{"formula": "gallium arsenide (GaAs)", "sg": "F-43m", "case": "substitutional Cu on the Ga site at the As-core undissociated 60° dislocation, Burgers vector 1/2⟨110⟩, line along ⟨110⟩, glide plane (111), core structure: glide set, with a 5/7 ring and a single period, one defect per 16.0 Å of line", "xc": "r²SCAN", "shortest bond length of Cu at the dislocation core in the 0 charge state [Å]": 2.36, "net atomic charge of Cu at the dislocation core from Löwdin population analysis, charge state 0 [e]": 0.73, "distance r from the core center, most stable site, charge state 0 [Å]": 2.8, "excess Voronoi volume of its most stable site in the clean dislocation core, for charge state 0 [%]": 0.4}